With r²SCAN, we obtain for zinc on the gallium sublattice at a threading mixed dislocation with b = 1/3⟨11-23⟩ in GaN [No. 186] (1/3⟨11-23⟩(11̄00) slip system, dislocation line along [0001], lowest-energy core configuration found, 1 defect per 10.4 Å of dislocation length) (remark: this method missed its lab check in Si; may not be converged with the cell's size) a defect–dislocation binding energy for q = -1, positive for attraction of 0.79 eV, a defect–dislocation binding energy for q = +1, positive for attraction of 2.03 eV and a defect–dislocation binding energy for q = 0, positive for attraction of 1.55 eV.

With harmonic transition-state theory on optB88-vdW//rev-vdW-DF2, we obtain for F atom transfer from adsorbed AlClF to the Al-terminated Ni₂Al₃(101̄1) surface, leaving AlCl* (remark: the same calculation in rev-vdW-DF2 missed its lab check on barriers) a log10(k_f/s⁻¹) at 200 °C of 9.2, a log10(k_f/s⁻¹) at 300 °C of 9.8, a log10(k_f/s⁻¹) at 400 °C of 10.3 and a log10 of the reverse rate constant in s⁻¹ at 300 °C, per site at unit coverages of 7.1.

With HSE06 on r2SCAN geometries, we obtain for an O atom (bonded to 3 In; 3.64 Å from the defect) at interstitial H (charge +1; as a hydroxyl; nearest metals Zn at 2.4 Å, In at 2.6 Å, In at 2.8 Å, In at 2.8 Å and In at 3.4 Å) in amorphous In-Zn oxide (In:Zn = 2:1) (remark: such values missed their lab check; a learned potential made the glass; includes a lasting rearrangement of the glass) an electric quadrupole coupling constant C_Q of the O-17 nucleus of 4.98 MHz.

Calculations on the surface step with line direction [0001] on the (101̄0) plane of Co [No. 194] (monolayer-high step on the unreconstructed (31̄2̄0) vicinal surface, 6.1 Å wide terraces with closely spaced top two planes, edge termination second lowest in PBEsol energy, with 5-fold coordinated Co as its least coordinated atom) with RPBE on rescaled PBEsol geometries (remark: the same calculation in r2SCAN+rVV10 missed its lab check) yield an energy to form one repeat length of step edge of 903 meV and a formation energy per unit length of step edge of 221.9 meV/Å.

With harmonic transition-state theory on optB88-vdW//rev-vdW-DF2, we obtain for H₂* → 2 H* on MeCp-precovered Ru(0001) (2.5 MeCp nm⁻²) (A = 1.59 nm²) (remark: the same calculation in rev-vdW-DF2 missed its lab check on clean surfaces' barriers) a log10 of the reverse rate constant in s⁻¹ at 300 °C, per site at unit coverages of 6.5 and a log10 γ (reaction probability per gas-phase collision with the surface, no blocking by the layer, 300 °C) of -0.1.

With BEEF-vdW on rev-vdW-DF2 geometries, we obtain for an ordered monolayer of the amine C18H39N (R-NH2 → RNH2*, R = octadecyl) on clean iridium (111) surface (5.24 molecules/nm², 1 per cell) (remark: this kind of calculation missed its lab check; such changes were mostly too negative) an overlayer-induced change in work function ΔW of -3.60 eV.

Calculations on the antipolar Pbca phase of ZrO₂ with 6.25% Sn substitution on the cation sublattice (Zr₃₀Sn₂O₆₄ SQS supercell, one configuration, matched to the polar phase's (111) plane at +2% biaxial strain, own lowest-energy orientation) with r²SCAN (remark: not checked against measurements) yield a shortest edge length of the pseudo-cubic unit cell of 5.096 Å, an intermediate pseudocubic lattice constant of 5.136 Å and a longest pseudocubic lattice parameter of 5.318 Å.

Calculations on a Mg substitutional on Al adjacent to a Si substitutional on Al in alpha-Al₂O₃ [No. 167] (charge +1, spin 1/2, about C1 symmetry, nucleus: O with 3 Al at 1.85 to 1.92 Å and 1 Mg at 2.09 Å, 2.68 Å from the atom with the most spin) with PBEsol on HSE06 geometries yield an a_iso(¹⁷O) of -1.44 MHz, a ¹⁷O anisotropic HFCC A_aniso (A∥ = A_iso + 2A_aniso) of -6.19 MHz, a ¹⁷O nuclear quadrupole coupling e²Qq/h of 2.90 MHz and a Voronoi spin population of the atom of 0.037 electrons.

Calculations on Li in an interstitial position in NNb [No. 187] with r²SCAN yield a net Bader charge of lithium of 0.76 e, a magnetic moment on the Li atom of 0 μ_B, a trace of the relaxation volume tensor of 6.3 Å³ and a minimum Li-N distance of 1.75 Å.

With BEEF-vdW on rev-vdW-DF2 geometries, we obtain for an ordered monolayer of the phosphonic acid C6H7O3P (R-PO(OH)2 → RPO3* + H2, R = phenyl) on clean gold (111) surface (remark: not checked against measurements; without the herringbone reconstruction; a small difference, which magnifies errors) a reaction energy ΔE_r per molecule inserted into the monolayer (from 3.43 to 3.92 molecules/nm², negative if downhill) of 2.0 eV and a reaction energy ΔE_r per molecule inserted into the monolayer (from 3.92 to 4.58 molecules/nm², negative if downhill) of 1.8 eV.

With LAK on r2SCAN geometries, we obtain for an In atom (neighbours O at 2.08, 2.11, 2.13, 2.25, 2.31 and 2.35 Å; nearest metal Ga at 3.00 Å; 6.2 Å from the defect) at an O vacancy holding one H (charge 0; as H on metal; the missing O was bonded to 1 In, 2 Ga and 1 Zn; nearest metals Ga at 1.8 Å, Ga at 2.2 Å, In at 2.4 Å, Zn at 2.9 Å and Ga at 3.6 Å) in amorphous In-Ga-Zn oxide (In:Ga:Zn = 2:3:1) (remark: not checked against measurements; a learned potential made the glass; it may ionize in a larger cell; the isotropic part lacks core polarization; this form is never the stable one in HSE06) a ¹¹⁵In isotropic hyperfine coupling constant of 92.0 MHz, a smallest-magnitude principal value of the ¹¹⁵In hyperfine tensor of 91.0 MHz, a ¹¹⁵In hyperfine interaction along the principal axis of second-strongest coupling of 91.0 MHz and a principal value of A(¹¹⁵In) with the largest magnitude of 94.0 MHz.

Calculations on a W substitutional on Si in Pd₂Si [No. 189] (most favorable crystallographically distinct site) with r²SCAN (remark: not checked against measurements) yield a defect formation energy of dissolved W, chemical potentials fixed by bulk W and bulk Si of 3.67 eV.

With PBEsol ΔSCF on HSE06 geometries, we obtain for an O atom (bonded to 2 Si at 1.62 Å with an angle of 127°; 2.2 Å from the defect's centre; 5.3 Å into the amorphous SiO2 from the interface) at a Si dangling bond (backed by three O) with added Cl (charge 0; 4.6 Å into the amorphous SiO2 from the interface) in a stack of SiO2 on Si(110) (remark: atoms' shifts narrowly missed their lab check; one small model of the interface) an O 1s core-level shift (CLS) referenced to the same atom in the defect-free cell of 0.18 eV, an initial-state contribution to the O 1s core-level shift relative to the same atom without the defect of 0.19 eV and a ΔE_B^final(O 1s), screening term only, vs. the same atom without the defect of -0.01 eV.

With HSE, we obtain for interstitial O near the interface of amorphous Al2O3 on amorphous InGaZn4O7 (5.1 Å into the amorphous Al2O3 from interface 1, bonded to 3 Al at charge 0, bonded to 3 Al at charge -2) (remark: one site in one model; the defect moves or rebonds away from this site; not converged with the cell's size; this method missed its lab check) a -1/-2 CTL referenced to the VBM of amorphous InGaZn₄O₇ of 1.95 eV, a thermodynamic transition level (-1/-2), energy below the conduction band minimum of amorphous InGaZn₄O₇ of 0.52 eV, a -1/-2 CTL referenced to the VBM of amorphous Al₂O₃ of 2.09 eV and a thermodynamic transition level (-1/-2), energy below the conduction band minimum of amorphous Al₂O₃ of 3.34 eV.

With HSE, we obtain for C on O's site next to Zr on Hf's site in monoclinic HfO2 [P21/c] (charge -1, spin 1/2, on the O site with 4 Hf at a mean 2.20 Å, about C1 symmetry, nucleus: Zr with 6 O at 2.06 to 2.30 Å and 1 C at 2.18 Å, part of the defect, 2.18 Å from the atom with the most spin) (remark: this charge is never the stable one) a ⁹¹Zr quadrupole coupling constant C_Q of -24.6 MHz, an asymmetry parameter of the electric-field-gradient (EFG) tensor of 0.80, a Voronoi spin population of the atom of 0.029 electrons, a site-projected net spin of s character (PAW sphere) of 0.006 electrons, a local p-channel spin population (PAW-sphere projection) of 0.004 electrons and a d-orbital spin population in the atom's PAW sphere of 0.013 electrons.

Calculations on the band of the bend of OH bonded to two Zr (mixed with the antisymmetric Zr-O stretch of OH bonded to two Zr; symmetric Zr-O stretch of OH bonded to two Zr; the 4th highest in wavenumber of 4 such; 5 modes per cell) on hydroxylated m-ZrO₂(001) (7.5 μ-OH per nm²) (simulation cell of 1.1 nm²) with r2SCAN+rVV10 (remark: such values missed their lab check in r2SCAN+rVV10; less sure, as it couples to atoms that were held) yield an intensity-weighted band centre (harmonic) of 504 cm⁻¹.

Calculations on vacancy-mediated Y diffusion in AlOs [No. 221] (Al-site substitutional–vacancy pair, vacancy also on the Al site) with r²SCAN (remark: this method missed its lab check; an upper bound) yield an E_a for diffusion at constant c_v of 3.77 eV.

Calculations on Ag at the coincidence interface of Ru(0001) with bcc Ta(110) (1 solute per 0.76 nm², 6:5 surface unit cell match, twist angle 19.5°, Ta strain 0.2% and -1.8%) with r²SCAN (remark: not checked against measurements; an idealized interface, with no sites tried inside the Ta; the conductor would break within itself first) yield a free-surface segregation energy E_seg (substitutional site in bulk Ru → Ta fracture surface, negative if bound) of -2.38 eV.

With PBEsol on HSE06 geometries, we obtain for Ag on Zn's site next to Mg on Zn's site in wurtzite ZnO [P63mc] (charge 0, spin 1/2, about C1 symmetry, nucleus: Ag with 4 O at 2.08 to 2.29 Å, part of the defect and with the most spin) a Voronoi spin population of the atom of 0.329 electrons.

With RPBE, we obtain for N diffusion along the Σ17 (530)[001] symmetric tilt grain boundary in bcc Mo (remark: the same calculation in r2SCAN missed its lab check) a migration activation energy E_m of the N interstitial along [001] of 1.19 eV and a migration activation energy E_m of the N interstitial along [35̄0] of 1.19 eV.

With rev-vdW-DF2//r2SCAN+rVV10, we obtain for the ligand transfer F* + TiCl4 → Cl* + TiFCl3, which hands Cl to a top Hf atom (originally bonded to 6 F; already with 2 Cl in place of as many F) on HfF₄(100) slab (cell area 1.52 nm²) (remark: r2SCAN+rVV10 missed its lab check on barriers; a higher saddle may lie on the way; other bonds change too; the barrier may be largely the molecule's release from another site; the saddle may be that of another motion) an activation barrier relative to the adsorbed state of 0.60 eV, a transition state energy with respect to the separated reactants of 0.09 eV, an E_a,rev (from the adsorbed products) of 0.26 eV and a highest overall barrier between any state and a later state, with the desorption step counted of 1.20 eV.

With GGA-PBEsol, we obtain for H diffusion along the coincidence interface of Cu(111) with β-Si3N4(0001) (matched at 9:1 surface cells, rotated by 0°, Si3N4 strained by -0.3% and -0.3%) (remark: the same calculation in r2SCAN missed its lab check; an idealized interface) a migration activation energy E_m of the H interstitial along [1̄01] of 0.70 eV and a migration activation energy E_m of the H interstitial along [12̄1] of 0.70 eV.

Calculations on a Zn atom (bonded to 4 O at 1.86 to 2.02 Å; 2.0 Å from the defect's centre; 1.9 Å into the amorphous In3GaZn2O8 from the interface) at N on O's site with added H (charge +5; spin moment 1 μB; 1.8 Å into the amorphous In3GaZn2O8 from the interface) in a stack of a-HfO₂-coated a-In₃GaZn₂O₈ with PBEsol ΔSCF on HSE06 geometries (remark: atoms' shifts narrowly missed their lab check; one small model of the interface; includes a wider rearrangement of the stack; atoms move off their sites) yield a Zn 2p core-level shift in the initial-state approximation, relative to the average for atoms inside the amorphous In₃GaZn₂O₈ in the absence of the defect of 0.97 eV and a final-state contribution to the Zn 2p core-level shift relative to the mean line inside defect-free amorphous In₃GaZn₂O₈ of -0.09 eV.

With HSE, we obtain for a missing nitrogen atom with 2 added fluorine atoms near the interface of SiO₂ with the polar faces of Al₀.₂₅Ga₀.₇₅N (Al₀.₂₅Ga₀.₇₅N side of interface 1 with SiO₂ (Al₀.₂₅Ga₀.₇₅N(0001), metal polarity), distance 1.3 Å) (remark: one site in one model; its depth differs with its charge) a spin-only total magnetic moment of the supercell, charge state -2 of 1 μ_B and a Hirshfeld spin population of the most spin-polarized atom, Ga, charge state -2 of 0.45 μ_B.